DFT results

cubic Cu (111) on hexagonal Os (0001) by r2SCAN+rVV10 => interfacial work of separation 4.21 J/m^2, minimum interfacial distance 2.50 angstrom, work function of Cu minus that of Os -0.348 eV
rhombohedral MoS2 (0001) on SiC (111)B [F-43m] by r2SCAN+rVV10 => interfacial work of separation 0.723 J/m^2, minimum interfacial distance 2.27 angstrom, dipole-induced potential shift at the interface -0.231 eV
hexagonal NdGa2 (10-12) on hexagonal AcBr3 (10-11) by r2SCAN+rVV10 (remark: this method failed a lab check: work of separation) => interfacial work of separation 0.842 J/m^2
monoclinic AlNbO4 (110) on tetragonal CuGaS2 (110) by r2SCAN+rVV10 => interfacial work of separation 0.858 J/m^2, minimum interfacial distance 1.90 angstrom, dipole-induced potential shift at the interface -0.570 eV